Calculated properties

crystal & space group & functional & result \\
\hline
ZrCl & P-3m1 & r²SCAN+rVV10 & unscreened Drude plasma energy 2.27 eV; minimum Drude plasma frequency over polarization directions 0.15 eV; lowest plasmon energy 6.62 eV; absorptance averaged over the solar spectrum in the opaque limit 59 %; visible transmittance T$_{vis}$ at a film thickness of 10 nm 34 %; width of the hyperbolic region 0.11 eV \\
RbCr(CO$_{3}$)$_{2}$ & R$\bar{3}$ & r²SCAN+U & E$_{hull}$ 0.0 meV per atom; mass density 3.34 g/cc \\
Cu(BF$_{4}$)F & P4/n & r²SCAN+U & average Bader volume per Cu atom 8.9 Å³; average Bader volume per B atom 1.0 Å³; average Bader volume per F atom 13.2 Å³ \\
AgBiBr$_{4}$ & P2/m & r²SCAN+rVV10 shifted to the HSE06 gap & 589 nm refractive index along an indicatrix axis inclined at 40° to a 2.29; refractive index at 589 nm for light polarized along b 2.37; principal index of refraction at λ = 589 nm with vibration direction 19° from c 2.39 \\
CrCo$_{3}$Ni$_{4}$ & I4/mmm & r2SCAN & volume per atom 10.8 Å³ per atom \\
Rb₃La₂PrTe₆ & C2/m & r²SCAN+rVV10 & electron band mass 0.56 m0 \\
dibismuth tritelluride & P$\bar{3}$m1 & r²SCAN+rVV10 & average Bader volume per Bi atom 27.0 Å³; average Bader volume per Te atom 41.4 Å³ \\
SrSn$_{3}$S$_{4}$ & Pm & HSE06 & computed bandgap 1.08 eV \\
Sc2ZrNi4Si4 & Immm & r2SCAN & orbital-resolved DOS at E$_{F}$ for Sc 3d (eV⁻¹ per Sc atom) 0.51; orbital-resolved DOS at E$_{F}$ for Zr 4d (eV⁻¹ per Zr atom) 0.94; orbital-resolved DOS at E$_{F}$ for Ni 3d (eV⁻¹ per Ni atom) 0.57; orbital-resolved DOS at E$_{F}$ for Si 3p (eV⁻¹ per Si atom) 0.27 \\
MgPd$_{5}$S & P4/mmm & r2SCAN & density of states at the Fermi level 0.35 per eV per atom \\
CsMoP$_{2}$O$_{7}$ & P2$_{1}$/c & r²SCAN+U & volume per atom 15.2 Å³ per atom \\
K4Ce3PaS8 & R-3m & r²SCAN+rVV10 & formation enthalpy -2.03 eV per atom \\
Mo2Mn3Fe & P63/mmc & r2SCAN & average Bader charge of Mo 0.26 e; average Bader charge of Mn -0.04 e; average Bader charge of Fe -0.38 e \\
Nb9Co4Ge & I4/mcm & r2SCAN & shortest Co–Co bond length 2.52 Å; shortest Nb–Nb bond length 2.52 Å; shortest Ge–Ge bond length 2.54 Å \\
Rb4Ac3InO8 & R-3m & r2SCAN & E$_{hull}$ 79 meV per atom; cohesive energy of the solid 4.83 eV per atom; mass density 6.59 g/cc; DFT+SOC formation energy -2.416 eV per atom \\
copper(I) arsenide & I$\bar{4}$3d & r2SCAN & average Bader volume per Cu atom 12.2 Å³; average Bader volume per As atom 18.1 Å³ \\